When the (100) face of intermetallic TiMo (Pmmn) (8.9 Å thin film) is calculated with HSE06 hybrid DFT, the density of states within about 0.2 eV of the Fermi level is 0.891 states/eV per atom.

We ran r2SCAN meta-GGA on the (010) surface of MgCu2O3 (Pmmn) (9.3 Å film) and found that its density of states within about 0.2 eV of the Fermi level is 0.562 states/eV per atom.

When a sheet of V3CrSe8 (R-3m) (2 layers) is calculated with r2SCAN+rVV10, the density of states within about 0.2 eV of the Fermi level is 0.517 states/eV per atom, the spin polarisation near the Fermi level is 80.96 % and the largest spin moment on one atom is 2.791 μB.

When a (100) thin film of intermetallic Ir<sub>2</sub>CoNi (thickness ≈ 7 Å, Pt substituted for the outermost Co) is calculated with r2SCAN meta-GGA, the density of states within about 0.2 eV of the Fermi level is 1.201 states/eV per atom, the spin polarisation near the Fermi level is -20.69 % and the largest spin moment on one atom is 1.901 μB.

When the (110) face of intermetallic YScIrNi (F-43m) (4.6 Å thin film) is calculated with HSE06 hybrid DFT, the density of states within about 0.2 eV of the Fermi level is 0.622 states/eV per atom.

When intermetallic MnFe<sub>2</sub>Ga (Immm) is calculated with PBEsol+SOC, the density of states within about 0.2 eV of the Fermi level is 0.991 states/eV per atom, the largest spin moment on one atom is 1.986 μB and the largest orbital moment on one atom, in size is 0.053 μB.

When the (100) face of intermetallic CoPdNi (C2/m) (5.3 Å thin film) is calculated with r2SCAN+rVV10, the density of states within about 0.2 eV of the Fermi level is 0.882 states/eV per atom, the spin polarisation near the Fermi level is -70.22 % and the largest spin moment on one atom is 2.152 μB.

When the (100) face of YNiSiN (P4/nmm) (9.0 Å thin film) is calculated with r2SCAN meta-GGA, the density of states within about 0.2 eV of the Fermi level is 0.570 states/eV per atom.

We ran SOGGA on the (110) face of intermetallic Ti<sub>2</sub>CoZn (P4/mmm) (10.6 Å thin film) and found that its density of states within about 0.2 eV of the Fermi level is 0.986 states/eV per atom, its spin polarisation near the Fermi level is 23.20 % and its largest spin moment on one atom is 0.923 μB.

We ran r2SCAN+SOC on the (110) face of intermetallic WPd<sub>3</sub>Cu<sub>2</sub> (P4/mmm) (5.9 Å thin film) and found that its density of states within about 0.2 eV of the Fermi level is 0.549 states/eV per atom.

When the (001) face of rhodium boride Rh<sub>2</sub>B (Pnnm) (9.4 Å thin film) is calculated with HSE06 hybrid DFT, the density of states within about 0.2 eV of the Fermi level is 0.575 states/eV per atom.

When the (010) face of intermetallic PdZn<sub>5</sub> (Amm2) (8.4 Å thin film) is calculated with vdW-DF3-opt1, the density of states within about 0.2 eV of the Fermi level is 0.317 states/eV per atom.

When the (10-11) face of intermetallic ThCd<sub>2</sub> (P6/mmm) (15.9 Å thin film) is calculated with r2SCAN meta-GGA (remark: doubtful), the density of states within about 0.2 eV of the Fermi level is 0.655 states/eV per atom.

We ran HSEsol on Ru2CoCu (P-6m2) and found that its density of states within about 0.2 eV of the Fermi level is 0.603 states/eV per atom, its spin polarisation near the Fermi level is 17.25 % and its largest spin moment on one atom is 2.232 μB.

We ran r2SCAN+SOC on the calcium tantalum nitride CaTaN<sub>2</sub> (R-3m) and found that its density of states within about 0.2 eV of the Fermi level is 0.324 states/eV per atom and its mean Fermi velocity is 5.855 10⁵ m/s.

We ran vdW-DF3-opt1 on TiCoGe (P63mc) and found that its density of states within about 0.2 eV of the Fermi level is 0.988 states/eV per atom.